DFT results

Formula, Space group, Case, Method, Calculated maximum bandgap in the neighbourhood of the Fermi energy [eV], Calculated HOMO-LUMO gap [eV]
ordered Sb2Te2.5Se0.5, P1, -, PBE0@PBE, 0.810, 0.810
MgB2TiO6, R-3, -, HSE03, 4.203, 4.203
ordered Sn0.5Si0.5O2, I4_1/amd, -, HSE06@PBE, 3.723, 3.723
KLaTi2O6, P4/mmm, "Ca replacing K, 1 in 4", PBEsol, 2.076, 0.000